DFT-PBEsol gives Zr4SiC (space group #74) a mean atomic volume of 19.5 Å^3/atom.

rev-vdW-DF2 gives SnCdSSe (space group #6) (biaxial ε_∥ = +3%, (001) plane) a calculated E_gap of 0.00 eV.